Within HSE06-D3(BJ)//r²SCAN+rVV10 with a CCSD(T) cluster correction, the etch step (*N)2(*NH)Si(OH) + HF(g) → (*N)(*NH)SiF(OH) + *NH (HF breaking the Si-N back bond (to *N), with a neighbouring group of the surface as the proton's relay) on β-Si3N4(0001) with surface group densities of 6.0 nm⁻² for OH and 6.0 nm⁻² for NH (1.50 nm² slab model) (remark: not checked against measurements; the surface is metastable, as it has a lower form) is found to have an adsorption energy before reaction (negative if bound) of -0.46 eV and a reaction energy (from the separated reactants to the product) of 0.22 eV.
Within PBEsol + Boltzmann transport, hcp Ru(0001) surface covered by a thin Si3N4 layer quenched from the melt (layer with 48 atoms nm⁻², mean of 2 structures, cell cross-section 101 Å²) (remark: the same calculation in r2SCAN missed its lab check; a learned potential made the layer) is found to have a diffuseness 1 - p of electron scattering (share of drift momentum lost, 0 if specular) of 0.794 and an added resistivity times thickness per surface of a thick film of 5.71 μΩ cm nm.
Within scalar-relativistic ωB97M-V, an isolated pair of neutral P and Hg atoms (lowest electronic state found, relative to the separate atoms) (remark: not checked against measurements) is found to have an interaction energy (0.6 Å apart) of 966.5 eV, an interaction energy (0.7 Å apart) of 579.7 eV, an interaction energy (0.8 Å apart) of 356.4 eV, an interaction energy (0.9 Å apart) of 220.4 eV, an interaction energy (1 Å apart) of 137.6 eV and an interaction energy (1.1 Å apart) of 87.36 eV.
Si on Zn's site in wurtzite ZnO in P63mc (charge +2, C3v symmetry, local vibrational mode: the highest of 3, 2-fold degenerate) was studied in DFT-r2SCAN (remark: its lab check passed, but had no case like this), where its harmonic wavenumber equals 832 cm-1 and its harmonic wavenumber (³⁰Si in place of ²⁸Si at the defect's Si) equals 820 cm-1.
The reaction O-H* + MoO2Cl2 → O-MoO2Cl* + HCl at a full inhibitor layer of (dimethylamino)trimethylsilane (bound by SiMe3(NMe2) + H* → SiC3H9* + C2H7N; 2.5 per nm²) on amorphous Si2N2O substrate exposing 1.7 NH2, 3.4 OH and 3.4 NH sites per square nanometer (in-plane cell area 1.18 nm², pressure of the gas 10 Pa) was studied in transition-state theory on rev-vdW-DF2//r²SCAN+rVV10 (remark: not checked against measurements; its edge-sharing tetrahedra may be unusually reactive; one patch of a glass that a learned potential made; the slab has a lower form; with estimated vibrations), where its log10 of the net rate per site in s⁻¹, ignoring competing reactions (250 °C) equals -12.1, its log10 of the net rate per site in s⁻¹, ignoring competing reactions (400 °C) equals -9.7 and its log10 of the net rate per site in s⁻¹, ignoring competing reactions (550 °C) equals -8.2.
Cr on Pt's site in free-standing monolayer 1T-PtSe2 was studied in rev-vdW-DF2 (remark: such values missed their lab check), where its transition level above valence band (0/-1) equals 0.65 eV, its transition level below conduction band (0/-1) equals 0.65 eV and its transition level relative to the vacuum level (0/-1) equals -5.21 eV.
ZrO2 in the tetragonal P42/nmc structure with La replacing 12.5% of the cations, charge-balanced by vacancies on 3.12% of the O sites (on a (001) polar-phase template at -2% epitaxial strain, in its own energetically favored orientation, one Zr28La4O62 quasirandom configuration) was studied in r²SCAN+rVV10 (remark: not checked against measurements; the tetragonal cell is distorted, and is tetragonal only on average), where its mean optical permittivity equals 5.00.
Within PBEsol on r²SCAN geometries, Re_Ru in a-Ru50Ta50 (site average) (remark: not checked against measurements; a learned potential made the glass; only 2 sites gave a value) is found to have a substitution energy (against bulk Re and bulk Ru) of 0.38 eV.
gaseous AlBr2(CO) (name: dibromo(carbonyl)aluminium) was studied in ωB97M-V//ωB97X-D3(BJ) (remark: not checked against measurements), where its adiabatic ionization energy equals 6.86 eV.
Reacted SiF4 (split into F3Si (on Al and N) and F (on Al)) on clean AlN(10-10) (surface coverage 1.08 nm⁻²) was studied in r²SCAN on r²SCAN+rVV10 geometries (remark: other products may be lower), where its shift of the vacuum level by the adsorbate (relative to the adsorbate-free surface) equals 0.71 eV.
The removal of one surface atom as PCl3(g) on previously adsorbate-free (110) face of InP loaded with 2.0 HCl per square nanometer (A = 1.47 nm² per surface cell) was studied in RPBE//r²SCAN+rVV10 (remark: not checked against measurements; an upper bound), where its removal energy (at the easiest site found, with any ligands taken from the surface) equals 3.74 eV.
Interstitial oxygen neighboring interstitial oxygen in α-quartz SiO2 (charge +1, spin 1/2, about C2 symmetry, nucleus: O with 2 Si at 1.64 Å, 2.08 Å from the atom with the most spin, mean of 2 alike) was studied in PBEsol on HSE06 geometries, where its isotropic ¹⁷O hyperfine coupling a equals 0.45 MHz, its axial ¹⁷O hyperfine coupling b (A∥ = a + 2b) equals 1.99 MHz and its net spin on the atom (in its Voronoi cell) equals -0.012 electrons.
the gas-phase adduct of Ru(CO)3 with HCl preceding oxidative addition to form RuHCl(CO)3 (singlet spin state) was studied in ωB97X-D3(BJ), where its Cl-H distance (bond that the reaction breaks) equals 1.29 Å, its Cl-H Mayer bond order (bond that the reaction breaks) equals 0.94, its Ru-Cl distance (bond that the reaction forms) equals 2.48 Å, its Ru-Cl Mayer bond order (bond that the reaction forms) equals 0.33, its Ru-H distance (bond that the reaction forms) equals 3.07 Å and its Ru-H Mayer bond order (bond that the reaction forms) equals 0.00.
adsorbed SiO on Si-terminated tetragonal MoSi2(112) was studied in rev-vdW-DF2 (remark: the surface itself rearranges), where its zero-point energy change on adsorption equals 0.04 eV, its net Bader charge on the adsorbate equals -0.86 e, its work function change on adsorption (one adsorbate per 1.24 nm²) equals 0.19 eV and its highest harmonic wavenumber of the adsorbate equals 620 cm-1.
Within r²SCAN+rVV10, the reaction [C4H9S]* + MoCl5 → Cl* + [C4H9S]MoCl4 at a full inhibitor layer of butanethiol (bound by BuSH + OH* → C4H9S* + H2O; 5.6 per nm²) on Cu2O(100) with 5.6 bridging OH per nm² (a model of copper's native oxide) (1.43 nm² cell) (remark: not checked against measurements; a surface atom is drawn up, over an unknown barrier; other bonds change too) is found to have a reaction energy (from the separated reactants to the adsorbed products) of 0.43 eV and a reaction energy (from the separated reactants to the separated products) of 0.24 eV.
Within a collision-limit estimate on PBE0-D3(BJ), the gas-phase reaction AsH2Br → AsH2 + Br (remark: not checked against measurements) is found to have a log10 of an upper bound on the high-pressure rate constant in s⁻¹ (200 °C) of -12.4, a log10 of an upper bound on the high-pressure rate constant in s⁻¹ (300 °C) of -7.5 and a log10 of an upper bound on the high-pressure rate constant in s⁻¹ (400 °C) of -4.0.
Within RPBE//rev-vdW-DF2, surface decomposition of SiI2* to SiI* + I* on the Si termination of Mo3Si(110) (remark: no saddle, and the path may rise further) is found to have an energy of the proposed path's top above the adsorbed reactant of 0.04 eV and an energy of the proposed path's top relative to the gas-phase reactant of -1.78 eV.
the Mo monomer on W(110) with a quarter of the first-layer atoms replaced by Mn was studied in transition-state theory on r²SCAN+rVV10 with PBEsol's prefactor (remark: not checked against measurements; the added element's arrangement is assumed), where its rate per path of hopping in the easiest direction (25 °C) equals 0.042 s⁻¹, its rate per path of hopping in the easiest direction (100 °C) equals 24 s⁻¹, its rate per path of hopping in the easiest direction (250 °C) equals 34000 s⁻¹ and its rate per path of hopping in the easiest direction (400 °C) equals 1.9e+06 s⁻¹.
The reaction Si-O + H2O → Si-OH + H-O of one molecule with one Si-O bond in La2Si2O7 in the amorphous state (at one 1.62 Å bond picked for a low product, with the attacked Si bonded to 4 O, and the leaving O to 1 Si and 2 La at angles of 100° and 145° to the bond, with the molecule beside it, before it reacts) was studied in r²SCAN+rVV10 (remark: a learned potential made the glass; other bonds change too), where its distance from the attacked Si to the leaving O equals 1.64 Å, its distance from the attacked Si to the molecule's O equals 3.05 Å, its distance from the molecule's O to the transferred H equals 1.00 Å and its distance from the leaving O to the transferred H equals 2.46 Å.
the gas-phase dissociative ionization e⁻ + PdCl → Pd⁺ + Cl + 2 e⁻ was studied in CCSD(T)//ωB97X-D3(BJ) (remark: not checked against measurements; includes a large, rough spin-orbit shift), where its thermochemical threshold energy at 0 K equals 11.09 eV.
Within ωB97M-V without VV10//ωB97X-D3(BJ), gaseous Hf(NH2)2(NMe2) (name: diamido(dimethylamido)hafnium) (remark: not checked against measurements) is found to have a mean static electronic polarizability of 16.4 Å³.
Within DFT-r2SCAN, an In atom (bonded to 6 O; 2.45 Å from the defect) at an O vacancy holding one H (charge +1; as H on metal; the missing O was bonded to 3 In and 1 Zn; nearest metals In at 1.9 Å, In at 2.5 Å, Zn at 2.6 Å, In at 2.7 Å and In at 3.3 Å) in amorphous 2:1:1 indium-gallium-zinc oxide (remark: not checked against measurements; a learned potential made the glass; includes a lasting rearrangement of the glass; without the cell's charged background, about 0.2 eV higher per unit of positive charge; with the core hole its sign may differ) is found to have an initial-state In 1s binding-energy shift (relative to its element's mean in the defect-free film) of 0.70 eV and an initial-state In 1s binding-energy shift (relative to the same atom without the defect) of 0.20 eV.
Within r²SCAN+rVV10, a C atom (bonded to 3 H and N; one of 8 alike) of intact adsorbed Hf(NMe2)4 on clean MgO(100) (surface coverage 0.71 nm⁻²) is found to have a shortest bond length C-H of 1.09 Å, a longest bond length C-H of 1.10 Å, a bond length C-N of 1.46 Å and a height above the adsorbate-free surface's top heavy atom of 3.2 Å.
An O atom (bonded to 2 In and 2 Zn; 3.33 Å from the defect) at interstitial H (charge -1; as a hydroxyl; nearest metals In at 2.7 Å, In at 2.8 Å, In at 2.9 Å, In at 3.0 Å and Zn at 3.1 Å) in amorphous In-Ga-Zn oxide (In:Ga:Zn = 3:1:1) was studied in DFT-r2SCAN (remark: not checked against measurements; a learned potential made the glass; metals trap two of the electrons, and in HSE06 such forms are almost never as stable as charge +1; includes a lasting rearrangement of the glass; without the cell's charged background, about 0.2 eV higher per unit of positive charge; with the core hole its sign may differ), where its initial-state O 1s binding-energy shift (relative to its element's mean in the defect-free film) equals 0.02 eV and its initial-state O 1s binding-energy shift (relative to the same atom without the defect) equals 0.00 eV.
ScCl3⁻ formation from gaseous ScCl3(PH3) by electron-induced dipolar dissociation with loss of PH3⁺ was studied in r²SCAN-D4//ωB97X-D3(BJ) (remark: not checked against measurements), where its thermochemical threshold energy at 0 K equals 8.75 eV.
Ge replacing Ga at the coherent twin interface with (111) twin plane in GaAs in F-43m (ortho-twin, in the +1 charge state) was studied in HSE06 on r²SCAN geometries (VASP) (remark: not checked against measurements; uncertain by about 0.005 eV from the potential step across the fault), where its segregation energy (on the site nearest the fault plane, negative if bound, from the side of the polar fault on which the guest's energy is lower) equals -0.003 eV and its segregation energy (on the lowest site near the fault, negative if bound, from the side of the polar fault on which the guest's energy is lower) equals -0.006 eV.
The Zr_Cu-C_i pair in Cu in Fm-3m (108-site supercell, pair separation 2.42 Å, 3 common host neighbors, C coordinated by 6 Cu) was studied in RPBE on rescaled r²SCAN geometries (remark: not checked against measurements), where its binding energy (positive if they attract) equals 0.407 eV.
Within RPBE//rev-vdW-DF2, the reaction TiCl4* + SiI3* → TiCl3* + SiClI3* on Si-terminated C49-TiSi2(021) (axes a < c < b) (remark: this method puts whole depositions too far uphill; the surface itself rearranges; an adsorbate has partly split) is found to have a reaction energy (each species adsorbed separately) of 0.33 eV.
Zr_Al substitutional defect at the 180° DW on (10-10) in wz-AlN (zigzag inversion domain boundary (IDB*), charge state q = +1, one defect per 93 Å² of wall) was studied in r²SCAN+rVV10, where its shortest bond of Zr (at its best place at the wall) equals 2.03 Å, its Bader charge of Zr (at its best place at the wall) equals 2.32 e, its shortest bond of Zr (in its preferred domain) equals 2.03 Å and its Bader charge of Zr (in its preferred domain) equals 2.30 e.
Within PBEsol + Boltzmann transport, Cl adsorbed on Si-terminated NiSi(001) (MnP structure, one adatom per cell) (cut leaving the top layer 0.59 Å over a (Ni) layer, lateral cell area 103 Å²) (remark: the same calculation in r2SCAN missed its lab check on pure metals; the bare face reconstructs in this cell) is found to have a diffuseness 1 - p of electron scattering (share of drift momentum lost, 0 if specular) of 0.444, an added resistivity times thickness per surface of a thick film (averaged over current directions) of 7.70 μΩ cm nm, an added resistivity times thickness per surface of a thick film (current along [010]) of 9.05 μΩ cm nm, an added resistivity times thickness per surface of a thick film (current along [100]) of 6.38 μΩ cm nm, a diffuse-scattering cross-section per defect of 2.3 Å² and a rise in resistivity times thickness over the clean surface's, scaled to one defect per nm² of 0.41 μΩ cm nm.
The antiphase domain boundary on (110) in CdTe in F-43m (slid off the ideal structure parallel to the fault plane, biaxially compressed by 2% in that plane) was studied in LDA on r²SCAN geometries (remark: not checked against measurements), where its fault energy equals 959 mJ/m².
Ru on Al's site at the top of the slip by [001] on (110) in RuAl in Pm-3m was studied in DFT-r2SCAN (remark: this method probably overstates the magnetism), where its Bader charge of Ru (on the site nearest the fault plane) equals -0.03 e, its distance from Ru to its nearest atom (on the site nearest the fault plane) equals 2.46 Å, its Bader charge of Ru (far from the fault) equals 0.07 e and its distance from Ru to its nearest atom (far from the fault) equals 2.593 Å.